Calculated properties

1. LiMg2Tl [Fm-3m], electrons: r²SCAN + spin-orbit coupling (remark: The undoped crystal's own electrons and holes change the coefficient by 10 μV/K or more up to 10²¹ per cm³ at 300 K, up to 10²¹ at 600 K and up to 10²¹ at 900 K, and the second set's often at heavier doping and lower temperature too. Those values hang on the overlap, and on giving electrons and holes the same relaxation time. r2SCAN can close a real gap. HSE06 gives these bands no gap) thermopower at 900 K for a doping level of 1e+18 cm⁻³ -12 μV/K, thermopower at 900 K for a doping level of 1e+19 cm⁻³ -12 μV/K, thermopower at 900 K for a doping level of 1e+20 cm⁻³ -13 μV/K, thermopower at 900 K for a doping level of 1e+21 cm⁻³ -21 μV/K
2. strontium cyanate [R3c], p-type carriers: HSE06 + spin-orbit coupling thermopower at 900 K for a doping level of 1e+18 cm⁻³ 810 μV/K, thermopower at 900 K for a doping level of 1e+19 cm⁻³ 612 μV/K, thermopower at 900 K for a doping level of 1e+20 cm⁻³ 413 μV/K, thermopower at 900 K for a doping level of 1e+21 cm⁻³ 212 μV/K
3. InSbSe [Pm], CB electrons: r²SCAN + spin-orbit coupling thermopower at 900 K for a doping level of 1e+18 cm⁻³ -563 μV/K, thermopower at 900 K for a doping level of 1e+19 cm⁻³ -377 μV/K, thermopower at 900 K for a doping level of 1e+20 cm⁻³ -212 μV/K, thermopower at 900 K for a doping level of 1e+21 cm⁻³ -104 μV/K
4. BaGe7P12 [R-3], p-type carriers: r²SCAN + spin-orbit coupling (remark: The undoped crystal's own electrons and holes change the coefficient by 10 μV/K or more up to 10¹⁸ per cm³ at 900 K, and the second set's often at heavier doping and lower temperature too. Those values hang on the gap, and on giving electrons and holes the same relaxation time. r2SCAN usually makes a gap too narrow. HSE06 gives these bands a gap of 1.62 eV) thermopower at 900 K for a doping level of 1e+18 cm⁻³ 670 μV/K, thermopower at 900 K for a doping level of 1e+19 cm⁻³ 497 μV/K, thermopower at 900 K for a doping level of 1e+20 cm⁻³ 303 μV/K, thermopower at 900 K for a doping level of 1e+21 cm⁻³ 128 μV/K
5. SrAl2O4 [P21], holes: r²SCAN + spin-orbit coupling (remark: The holes are so heavy that they may hop rather than move in bands, which the calculation assumes) thermopower at 900 K for a doping level of 1e+18 cm⁻³ 834 μV/K, thermopower at 900 K for a doping level of 1e+19 cm⁻³ 635 μV/K, thermopower at 900 K for a doping level of 1e+20 cm⁻³ 437 μV/K, thermopower at 900 K for a doping level of 1e+21 cm⁻³ 243 μV/K
6. La2CoAlO6 [R-3], holes: r²SCAN+U + spin-orbit coupling thermopower at 900 K for a doping level of 1e+18 cm⁻³ 900 μV/K, thermopower at 900 K for a doping level of 1e+19 cm⁻³ 702 μV/K, thermopower at 900 K for a doping level of 1e+20 cm⁻³ 504 μV/K, thermopower at 900 K for a doping level of 1e+21 cm⁻³ 306 μV/K
7. lithium triniobate [C2/c], p-type carriers: HSE06 + spin-orbit coupling thermopower at 900 K for a doping level of 1e+18 cm⁻³ 818 μV/K, thermopower at 900 K for a doping level of 1e+19 cm⁻³ 620 μV/K, thermopower at 900 K for a doping level of 1e+20 cm⁻³ 422 μV/K, thermopower at 900 K for a doping level of 1e+21 cm⁻³ 230 μV/K
8. AgHg2AlTe4 [I-42m], holes: HSE06 + spin-orbit coupling thermopower at 900 K for a doping level of 1e+18 cm⁻³ 456 μV/K, thermopower at 900 K for a doping level of 1e+19 cm⁻³ 423 μV/K, thermopower at 900 K for a doping level of 1e+20 cm⁻³ 235 μV/K, thermopower at 900 K for a doping level of 1e+21 cm⁻³ 89 μV/K
9. In8As7P [F-43m], p-type carriers: r²SCAN + spin-orbit coupling (remark: The undoped crystal's own electrons and holes change the coefficient by 10 μV/K or more up to 10¹⁸ per cm³ at 300 K, up to 10¹⁹ at 600 K and up to 10¹⁹ at 900 K, and the second set's often at heavier doping and lower temperature too. Those values, of which some even have their sign reversed, hang on the gap, and on giving electrons and holes the same relaxation time. r2SCAN usually makes a gap too narrow. HSE06 gives these bands a gap of 0.47 eV) thermopower at 900 K for a doping level of 1e+18 cm⁻³ -76 μV/K, thermopower at 900 K for a doping level of 1e+19 cm⁻³ 158 μV/K, thermopower at 900 K for a doping level of 1e+20 cm⁻³ 245 μV/K, thermopower at 900 K for a doping level of 1e+21 cm⁻³ 103 μV/K
10. Cd4TeSeS2 [I-42m], CB electrons: r²SCAN + spin-orbit coupling thermopower at 900 K for a doping level of 1e+18 cm⁻³ -376 μV/K, thermopower at 900 K for a doping level of 1e+19 cm⁻³ -193 μV/K, thermopower at 900 K for a doping level of 1e+20 cm⁻³ -69 μV/K
11. Nb4BaO11 [P6322], CB electrons: HSE06 + spin-orbit coupling thermopower at 900 K for a doping level of 1e+18 cm⁻³ -794 μV/K, thermopower at 900 K for a doping level of 1e+19 cm⁻³ -595 μV/K, thermopower at 900 K for a doping level of 1e+20 cm⁻³ -397 μV/K, thermopower at 900 K for a doping level of 1e+21 cm⁻³ -203 μV/K
12. In2GeSe4 [C2/m], p-type carriers: r²SCAN + spin-orbit coupling (remark: The undoped crystal's own electrons and holes change the coefficient by 10 μV/K or more up to 10¹⁹ per cm³ at 600 K and up to 10²⁰ at 900 K, and the second set's often at heavier doping and lower temperature too. Those values, of which some even have their sign reversed, hang on the gap, and on giving electrons and holes the same relaxation time. r2SCAN usually makes a gap too narrow. HSE06 gives these bands a gap of 0.56 eV) thermopower at 900 K for a doping level of 1e+18 cm⁻³ -25 μV/K, thermopower at 900 K for a doping level of 1e+19 cm⁻³ 44 μV/K, thermopower at 900 K for a doping level of 1e+20 cm⁻³ 236 μV/K, thermopower at 900 K for a doping level of 1e+21 cm⁻³ 107 μV/K
13. PdTiGe [Pnma], CB electrons: HSE06 + spin-orbit coupling thermopower at 900 K for a doping level of 1e+18 cm⁻³ 12 μV/K, thermopower at 900 K for a doping level of 1e+19 cm⁻³ 11 μV/K, thermopower at 900 K for a doping level of 1e+20 cm⁻³ -2 μV/K, thermopower at 900 K for a doping level of 1e+21 cm⁻³ -61 μV/K
14. Ga3Sr3Ge2SbO14 [P321], CB electrons: r²SCAN + spin-orbit coupling thermopower at 900 K for a doping level of 1e+18 cm⁻³ -517 μV/K, thermopower at 900 K for a doping level of 1e+19 cm⁻³ -321 μV/K, thermopower at 900 K for a doping level of 1e+20 cm⁻³ -143 μV/K
15. pseudocubic Si3P4 [P-43m], holes: HSE06 + spin-orbit coupling thermopower at 900 K for a doping level of 1e+18 cm⁻³ 587 μV/K, thermopower at 900 K for a doping level of 1e+19 cm⁻³ 578 μV/K, thermopower at 900 K for a doping level of 1e+20 cm⁻³ 384 μV/K, thermopower at 900 K for a doping level of 1e+21 cm⁻³ 195 μV/K
16. AgCuB2F8 [P-3m1], p-type carriers: r²SCAN + spin-orbit coupling (remark: The undoped crystal's own electrons and holes change the coefficient by 10 μV/K or more up to 10¹⁹ per cm³ at 600 K and up to 10²⁰ at 900 K, and the second set's often at heavier doping and lower temperature too. Those values, of which some even have their sign reversed, hang on the gap, and on giving electrons and holes the same relaxation time. r2SCAN usually makes a gap too narrow. HSE06 gives these bands a gap of 3.28 eV; The holes are so heavy that they may hop rather than move in bands, which the calculation assumes) thermopower at 900 K for a doping level of 1e+18 cm⁻³ -645 μV/K, thermopower at 900 K for a doping level of 1e+19 cm⁻³ -771 μV/K, thermopower at 900 K for a doping level of 1e+20 cm⁻³ 71 μV/K, thermopower at 900 K for a doping level of 1e+21 cm⁻³ 296 μV/K
17. 1T-SnSeS, p-type carriers: r²SCAN + spin-orbit coupling (remark: The undoped crystal's own electrons and holes change the coefficient by 10 μV/K or more up to 10¹⁸ per cm³ at 900 K, and the second set's often at heavier doping and lower temperature too. Those values hang on the gap, and on giving electrons and holes the same relaxation time. r2SCAN usually makes a gap too narrow. HSE06 gives these bands a gap of 1.48 eV) thermopower at 900 K for a doping level of 1e+18 cm⁻³ 384 μV/K, thermopower at 900 K for a doping level of 1e+19 cm⁻³ 586 μV/K, thermopower at 900 K for a doping level of 1e+20 cm⁻³ 396 μV/K, thermopower at 900 K for a doping level of 1e+21 cm⁻³ 216 μV/K
18. C4H12N12Na2O6 [C2/m], CB electrons: r²SCAN + spin-orbit coupling (remark: The electrons are so heavy that they may hop rather than move in bands, which the calculation assumes) thermopower at 900 K for a doping level of 1e+18 cm⁻³ -753 μV/K, thermopower at 900 K for a doping level of 1e+19 cm⁻³ -555 μV/K, thermopower at 900 K for a doping level of 1e+20 cm⁻³ -356 μV/K, thermopower at 900 K for a doping level of 1e+21 cm⁻³ -143 μV/K
19. indium trifluoride [Pm-3m], CB electrons: HSE06 + spin-orbit coupling thermopower at 900 K for a doping level of 1e+18 cm⁻³ -528 μV/K, thermopower at 900 K for a doping level of 1e+19 cm⁻³ -331 μV/K, thermopower at 900 K for a doping level of 1e+20 cm⁻³ -150 μV/K
20. Sn3As4 [P-43m], p-type carriers: HSE06 + spin-orbit coupling thermopower at 900 K for a doping level of 1e+18 cm⁻³ 654 μV/K, thermopower at 900 K for a doping level of 1e+19 cm⁻³ 549 μV/K, thermopower at 900 K for a doping level of 1e+20 cm⁻³ 352 μV/K, thermopower at 900 K for a doping level of 1e+21 cm⁻³ 160 μV/K
21. Ga2BiOF7 [Imm2], CB electrons: r²SCAN + spin-orbit coupling thermopower at 900 K for a doping level of 1e+18 cm⁻³ -787 μV/K, thermopower at 900 K for a doping level of 1e+19 cm⁻³ -589 μV/K, thermopower at 900 K for a doping level of 1e+20 cm⁻³ -391 μV/K, thermopower at 900 K for a doping level of 1e+21 cm⁻³ -193 μV/K
22. lanthanum oxide bromide [P4/nmm], CB electrons: HSE06 + spin-orbit coupling thermopower at 900 K for a doping level of 1e+18 cm⁻³ -577 μV/K, thermopower at 900 K for a doping level of 1e+19 cm⁻³ -380 μV/K, thermopower at 900 K for a doping level of 1e+20 cm⁻³ -193 μV/K, thermopower at 900 K for a doping level of 1e+21 cm⁻³ -45 μV/K
23. diboron trioxide-I, p-type carriers: HSE06 + spin-orbit coupling (remark: The holes are so heavy that they may hop rather than move in bands, which the calculation assumes) thermopower at 900 K for a doping level of 1e+18 cm⁻³ 951 μV/K, thermopower at 900 K for a doping level of 1e+19 cm⁻³ 753 μV/K, thermopower at 900 K for a doping level of 1e+20 cm⁻³ 554 μV/K, thermopower at 900 K for a doping level of 1e+21 cm⁻³ 356 μV/K
24. AgGe2BO6 [C2/c], CB electrons: HSE06 + spin-orbit coupling thermopower at 900 K for a doping level of 1e+18 cm⁻³ -521 μV/K, thermopower at 900 K for a doping level of 1e+19 cm⁻³ -325 μV/K, thermopower at 900 K for a doping level of 1e+20 cm⁻³ -146 μV/K
25. BaGeTeO6 [P-31c], p-type carriers: r²SCAN + spin-orbit coupling (remark: The holes are so heavy that they may hop rather than move in bands, which the calculation assumes) thermopower at 900 K for a doping level of 1e+18 cm⁻³ 873 μV/K, thermopower at 900 K for a doping level of 1e+19 cm⁻³ 675 μV/K, thermopower at 900 K for a doping level of 1e+20 cm⁻³ 476 μV/K, thermopower at 900 K for a doping level of 1e+21 cm⁻³ 278 μV/K
26. ottemannite ditin trisulfide [Pnma], p-type carriers: r²SCAN + spin-orbit coupling (remark: The undoped crystal's own electrons and holes change the coefficient by 10 μV/K or more up to 10¹⁹ per cm³ at 900 K, and the second set's often at heavier doping and lower temperature too. Those values hang on the gap, and on giving electrons and holes the same relaxation time. r2SCAN usually makes a gap too narrow. HSE06 gives these bands a gap of 1.24 eV) thermopower at 900 K for a doping level of 1e+18 cm⁻³ 46 μV/K, thermopower at 900 K for a doping level of 1e+19 cm⁻³ 426 μV/K, thermopower at 900 K for a doping level of 1e+20 cm⁻³ 272 μV/K, thermopower at 900 K for a doping level of 1e+21 cm⁻³ 86 μV/K
27. AlGa2AsTe3 [Cm], p-type carriers: r²SCAN + spin-orbit coupling (remark: The undoped crystal's own electrons and holes change the coefficient by 10 μV/K or more up to 10¹⁹ per cm³ at 600 K and up to 10¹⁹ at 900 K, and the second set's often at heavier doping and lower temperature too. Those values, of which some even have their sign reversed, hang on the gap, and on giving electrons and holes the same relaxation time. r2SCAN usually makes a gap too narrow. HSE06 gives these bands a gap of 0.75 eV) thermopower at 900 K for a doping level of 1e+18 cm⁻³ -108 μV/K, thermopower at 900 K for a doping level of 1e+19 cm⁻³ 95 μV/K, thermopower at 900 K for a doping level of 1e+20 cm⁻³ 237 μV/K, thermopower at 900 K for a doping level of 1e+21 cm⁻³ 70 μV/K
28. VHgO3 [P-1], p-type carriers: r²SCAN + spin-orbit coupling thermopower at 900 K for a doping level of 1e+18 cm⁻³ 708 μV/K, thermopower at 900 K for a doping level of 1e+19 cm⁻³ 509 μV/K, thermopower at 900 K for a doping level of 1e+20 cm⁻³ 312 μV/K, thermopower at 900 K for a doping level of 1e+21 cm⁻³ 127 μV/K
29. diantimony tritelluride [C2/m], p-type carriers: HSE06 + spin-orbit coupling thermopower at 900 K for a doping level of 1e+18 cm⁻³ -18 μV/K, thermopower at 900 K for a doping level of 1e+19 cm⁻³ 202 μV/K, thermopower at 900 K for a doping level of 1e+20 cm⁻³ 216 μV/K, thermopower at 900 K for a doping level of 1e+21 cm⁻³ 85 μV/K
30. alpha-Ga4GeO8, p-type carriers: HSE06 + spin-orbit coupling (remark: The holes are so heavy that they may hop rather than move in bands, which the calculation assumes) thermopower at 900 K for a doping level of 1e+18 cm⁻³ 819 μV/K, thermopower at 900 K for a doping level of 1e+19 cm⁻³ 621 μV/K, thermopower at 900 K for a doping level of 1e+20 cm⁻³ 423 μV/K, thermopower at 900 K for a doping level of 1e+21 cm⁻³ 228 μV/K
31. AlPd2Zr2Sb [I-42d], CB electrons: r²SCAN + spin-orbit coupling (remark: The undoped crystal's own electrons and holes change the coefficient by 10 μV/K or more up to 10¹⁸ per cm³ at 600 K and up to 10¹⁹ at 900 K, and the second set's often at heavier doping and lower temperature too. Those values hang on the gap, and on giving electrons and holes the same relaxation time. HSE06 gives these bands a gap of 0.79 eV) thermopower at 900 K for a doping level of 1e+18 cm⁻³ -261 μV/K, thermopower at 900 K for a doping level of 1e+19 cm⁻³ -363 μV/K, thermopower at 900 K for a doping level of 1e+20 cm⁻³ -305 μV/K, thermopower at 900 K for a doping level of 1e+21 cm⁻³ -131 μV/K
32. PrBa2SbO6 [R-3], p-type carriers: r²SCAN + spin-orbit coupling thermopower at 900 K for a doping level of 1e+18 cm⁻³ 882 μV/K, thermopower at 900 K for a doping level of 1e+19 cm⁻³ 684 μV/K, thermopower at 900 K for a doping level of 1e+20 cm⁻³ 485 μV/K, thermopower at 900 K for a doping level of 1e+21 cm⁻³ 288 μV/K